Simulation summary

We ran PBEsol on PbGe9 (Cm) and found that its atomic volume is 24.4 Å³ per atom.
We ran HISS on CaZnCN (P4/nmm) and found that its theoretical band gap is 0.00 eV.
When MoSn3S6Se2 (C2/m) is calculated with PBEsol, the atomic volume is 23.4 Å³ per atom.
We ran EV93 on Cd4MgSe2Te3 (R3m) and found that its conduction-band effective mass is 0.13 m_e.
When In5GaS8 (I-4) (+1% uniaxial strain along [110]) is calculated with r2SCAN, the D(E) averaged from about 0.4 eV below to about 0.4 eV above E_F is 0.251 states/eV per atom, the strain-induced change in total energy is 0.537 meV per atom and the axial stress under uniaxial loading (tensile positive) is 0.688 GPa.
When AuAsS2 (Pm) is calculated with HSE06+D3, the softest optical mode frequency at q = 0 (negative if unstable) is 82.92 cm⁻¹.
We ran r2SCAN on InAl4PAs4 (R3m) (+1% biaxial strain in the (0001) plane) and found that its ε_⊥ (normal to the (0001) plane) is -0.494 %.
When Ca2Ga4SO7 (R3m) is calculated with r2SCAN, the softest optical mode frequency at q = 0 (negative if unstable) is 36.73 cm⁻¹, the relative permittivity ε_r (electronic contribution, averaged over directions) is 4.136, the zero-frequency electronic refractive index (directional average) is 2.034 and the birefringence Δn (n_e − n_o) is 0.027.
When NaNCO (R-3) is calculated with r2SCAN, the softest optical mode frequency at q = 0 (negative if unstable) is 57.69 cm⁻¹, the relative permittivity ε_r (electronic contribution, averaged over directions) is 2.027, the zero-frequency electronic refractive index (directional average) is 1.424 and the birefringence Δn (n_e − n_o) is 0.268.
When BaSrPt2Ge6 (Amm2) is calculated with r2SCAN, the atomic volume is 21.1 Å³ per atom.
We ran LDA on ScAuIn (F-43m) and found that its K_0 is 106 GPa.
We ran PBEsol on Al4As3Sb (Amm2) (remark: without LO-TO splitting) and found that its highest Γ-point phonon frequency is 370 cm⁻¹.
We ran r2SCAN on RbKMgH4 (I4mm) (at 15 GPa) (remark: without LO-TO splitting) and found that its highest Γ-point phonon frequency is 1681 cm⁻¹.
When Ti2InC MAX phase (-0.75% uniaxial strain along [0001]) is calculated with r2SCAN+SOC, the atomic volume is 14.9 Å³ per atom.
When InGa2P2As (I-4m2) (at 3 GPa) is calculated with PBEsol, the atomic volume is 21.8 Å³ per atom.
When MgMnAu3Sn (R3m) is calculated with N12 (remark: not the ground state), the atomic volume is 18.8 Å³ per atom.
We ran r2SCAN on SnGeSi (Imm2) and found that its atomic volume is 21.4 Å³ per atom.
When ScNbS4 (P2/c) is calculated with r2SCAN, the atomic volume is 21.3 Å³ per atom.
We ran r2SCAN on LaTeF (P-6m2) and found that its mass per unit volume is 6.495 g cm⁻³, its average nearest-neighbor distance is 2.780 Å, its a is 4.304 Å, its lattice constant c is 4.551 Å and its d_min(La–any atom) is 2.485 Å.
We ran PBEsol on CsRb2MgBr5 (Immm) (-0.75% biaxial strain in the (100) plane) (remark: without LO-TO splitting) and found that its highest Γ-point phonon frequency is 233 cm⁻¹.
When CsAlSe3 (Cc) (-0.8% biaxial strain in the (001) plane) is calculated with AM05, the theoretical band gap is 1.66 eV.
When In2Al2PSb3 (Pmm2) (on the lattice of In2Al2AsSb3) is calculated with r2SCAN, the average nearest-neighbor distance is 2.652 Å and the mean distance between the phosphorus site and the 4 closest atoms is 2.574 Å.
When CaSnTe2 (P4/mmm) is calculated with HSE06, the atomic volume is 32.4 Å³ per atom.
When Mg3ZnO4 (R-3m) (-1.5% uniaxial strain along [0001], other dimensions held) is calculated with HSE06, the theoretical band gap is 5.35 eV.
When NaLiAgSb (F-43m) is calculated with r2SCAN, the conduction-band effective mass is 0.04 m_e.
We ran r2SCAN on AlB2-type ScB2 (P6/mmm) (+1.6% biaxial strain in the (0001) plane, other dimensions held) and found that its D(E) averaged from about 0.2 eV below to about 0.2 eV above E_F is 0.279 states/eV per atom, its Fermi-surface average of v_F is 6.246 10⁵ m/s, its strain-induced change in total energy is 7.863 meV per atom and its ⟨σ_∥⟩ (tension positive) is 8.471 GPa.
When Ba4H4At3I (I4mm) is calculated with PET-MAD-S 1.6 (machine-learned potential) (remark: without LO-TO splitting), the highest Γ-point phonon frequency is 842 cm⁻¹.
When AgAuO2 (Cmcm) is calculated with r2SCAN (remark: doubtful: it relaxed to a cell whose proportions differ from the given one's by over 8%), the ΔH_f is -0.08 eV per atom.
We ran PBEsol on Ag2CdZn3Ga2S8 (P1) and found that its static dielectric constant κ is 9.5.
We ran r2SCAN on Ca4PdPtAu2P4 (Imm2) (remark: doubtful) and found that its D(E) averaged from about 0.4 eV below to about 0.4 eV above E_F is 0.252 states/eV per atom.
When ZrPdNiSi2 (I-4m2) is calculated with SevenNet-0 (machine-learned potential) (remark: without LO-TO splitting), the highest Γ-point phonon frequency is 527 cm⁻¹.
When Al5P3BiSb (R3m) is calculated with PET-OMat-S (machine-learned potential), the atomic volume is 24.7 Å³ per atom.